{"formula": "cubic Hf₃NZn₃", "sg": "Fd-3m", "xc": "r²SCAN+rVV10", "mass per unit volume [g/cm3]": 11.76, "signed distance to the hull of all other phases (positive above) [meV per atom]": -34, "cohesive energy per atom [eV atom⁻¹]": 5.10, "DOS at the Fermi level [per eV per atom]": 0.45}
{"formula": "rhombohedral Ag₄ScSn₃Te₈", "sg": "R-3m", "xc": "r²SCAN", "mass per unit volume [g/cm3]": 6.96, "signed distance to the hull of all other phases (positive above) [meV per atom]": 28, "cohesive energy per atom [eV atom⁻¹]": 3.07, "DOS at the Fermi level [per eV per atom]": 0.22}
{"formula": "orthorhombic Br₇H₂Mg₃Rb₃", "sg": "Cmcm", "xc": "r²SCAN+rVV10", "mass per unit volume [g/cm3]": 3.47, "signed distance to the hull of all other phases (positive above) [meV per atom]": 39, "cohesive energy per atom [eV atom⁻¹]": 3.05}
{"formula": "Na3LiBi4O12", "sg": "P21/m", "xc": "r²SCAN+rVV10", "mass per unit volume [g/cm3]": 6.72, "cohesive energy per atom [eV atom⁻¹]": 3.73}
{"formula": "monoclinic F₆K₂NaY", "sg": "P2₁/c", "xc": "r²SCAN+rVV10", "mass per unit volume [g/cm3]": 3.16, "signed distance to the hull of all other phases (positive above) [meV per atom]": 33, "cohesive energy per atom [eV atom⁻¹]": 4.87}
{"formula": "orthorhombic Mo₂Na₂O₇", "sg": "Cmce", "xc": "r²SCAN", "mass per unit volume [g/cm3]": 3.71, "cohesive energy per atom [eV atom⁻¹]": 5.23, "experiment": "density 3.53 g/cm³ (orthorhombic)"}
{"formula": "tetragonal Al₃SiSr", "sg": "P4/nmm", "xc": "PBEsol", "mass per unit volume [g/cm3]": 3.14, "signed distance to the hull of all other phases (positive above) [meV per atom]": 11, "DOS at the Fermi level [per eV per atom]": 0.42}
{"formula": "trigonal PRa₂", "sg": "P-3m1", "xc": "r²SCAN+D4", "mass per unit volume [g/cm3]": 4.87}
{"formula": "tetragonal Mo₂Nb₂RuTe₄", "sg": "P4/m", "xc": "r²SCAN", "mass per unit volume [g/cm3]": 5.91, "signed distance to the hull of all other phases (positive above) [meV per atom]": 104, "cohesive energy per atom [eV atom⁻¹]": 4.68, "DOS at the Fermi level [per eV per atom]": 0.47}
{"formula": "Li4ZnGa2SnO8", "sg": "P43212", "xc": "r²SCAN+rVV10", "mass per unit volume [g/cm3]": 5.37, "signed distance to the hull of all other phases (positive above) [meV per atom]": 30, "cohesive energy per atom [eV atom⁻¹]": 4.63}
{"formula": "Hg4Zn3BeSe8", "sg": "P-4", "xc": "r²SCAN+rVV10", "mass per unit volume [g/cm3]": 6.93, "signed distance to the hull of all other phases (positive above) [meV per atom]": 23, "cohesive energy per atom [eV atom⁻¹]": 2.63}
{"formula": "cubic BaCaCs₂H₆", "sg": "Fm-3m", "xc": "r²SCAN", "mass per unit volume [g/cm3]": 3.23, "signed distance to the hull of all other phases (positive above) [meV per atom]": 44, "cohesive energy per atom [eV atom⁻¹]": 2.41}
{"formula": "Hf24In7Ga8B24", "sg": "P321", "xc": "r²SCAN", "mass per unit volume [g/cm3]": 10.67, "signed distance to the hull of all other phases (positive above) [meV per atom]": 61, "DOS at the Fermi level [per eV per atom]": 0.26}
{"formula": "hexagonal CaPtSbSr₂Te₂", "sg": "P6₃/mmc", "xc": "r²SCAN", "mass per unit volume [g/cm3]": 5.94, "signed distance to the hull of all other phases (positive above) [meV per atom]": 58, "cohesive energy per atom [eV atom⁻¹]": 4.20, "DOS at the Fermi level [per eV per atom]": 0.33}
{"formula": "Sr15AcCr15AtO64", "sg": "P-4", "xc": "r²SCAN", "mass per unit volume [g/cm3]": 4.37, "signed distance to the hull of all other phases (positive above) [meV per atom]": 32}
{"formula": "hexagonal LaNi₂Pt₃", "sg": "P6/mmm", "xc": "r²SCAN", "mass per unit volume [g/cm3]": 13.84, "signed distance to the hull of all other phases (positive above) [meV per atom]": -15, "cohesive energy per atom [eV atom⁻¹]": 5.76, "DOS at the Fermi level [per eV per atom]": 0.76}
{"formula": "BaSi6ON8", "sg": "Imm2", "xc": "r²SCAN", "mass per unit volume [g/cm3]": 3.77, "signed distance to the hull of all other phases (positive above) [meV per atom]": -9, "cohesive energy per atom [eV atom⁻¹]": 5.99}
{"formula": "cubic CoGe₂", "sg": "Fm-3m", "xc": "r²SCAN", "mass per unit volume [g/cm3]": 7.72, "signed distance to the hull of all other phases (positive above) [meV per atom]": 62, "cohesive energy per atom [eV atom⁻¹]": 4.17, "DOS at the Fermi level [per eV per atom]": 0.42, "experiment": "CoGe2 (face-centered orthorhombic): density 7.5 g/cm³"}
{"formula": "Li2Sr4MgZn3Ga2N8", "sg": "P1", "xc": "r²SCAN", "mass per unit volume [g/cm3]": 5.20, "signed distance to the hull of all other phases (positive above) [meV per atom]": 29, "cohesive energy per atom [eV atom⁻¹]": 3.67}
{"formula": "hexagonal Fe₃Mn₃Nb₂Si₂Zr₂", "sg": "P-6m2", "xc": "r²SCAN", "mass per unit volume [g/cm3]": 7.29, "signed distance to the hull of all other phases (positive above) [meV per atom]": 79, "cohesive energy per atom [eV atom⁻¹]": 5.12, "DOS at the Fermi level [per eV per atom]": 0.68}
{"formula": "BaCa2Os4Si4", "sg": "I4mm", "xc": "r²SCAN", "mass per unit volume [g/cm3]": 7.86, "cohesive energy per atom [eV atom⁻¹]": 5.73, "DOS at the Fermi level [per eV per atom]": 0.495}
{"formula": "hexagonal CuGeNi", "sg": "P6₃/mmc", "xc": "r²SCAN", "mass per unit volume [g/cm3]": 8.90, "signed distance to the hull of all other phases (positive above) [meV per atom]": 80, "cohesive energy per atom [eV atom⁻¹]": 4.23, "DOS at the Fermi level [per eV per atom]": 0.30}
{"formula": "orthorhombic MgSiYb", "sg": "Pnma", "xc": "r²SCAN", "mass per unit volume [g/cm3]": 5.73, "signed distance to the hull of all other phases (positive above) [meV per atom]": 13, "cohesive energy per atom [eV atom⁻¹]": 3.33, "DOS at the Fermi level [per eV per atom]": 0.74}
{"formula": "cubic Ba₂BiInO₆", "sg": "Fm-3m", "xc": "r²SCAN", "mass per unit volume [g/cm3]": 7.61, "signed distance to the hull of all other phases (positive above) [meV per atom]": -29, "cohesive energy per atom [eV atom⁻¹]": 4.72}